DFT results

| Formula | Symmetry | Method | Result |
|---|---|---|---|
| CsCl-type ScCo | - | a calculation of the electrons' pair interaction (RPA screening on LDA's bands, with Morel-Anderson retardation) | renormalized Coulomb parameter μ* at a phonon frequency of 25 meV 0.09 |
| HoPd2Si2 | #139 | r2SCAN, Reuss's bound at 300 K | Reuss bulk modulus K_R at 300 K (r2SCAN) 135.3 GPa |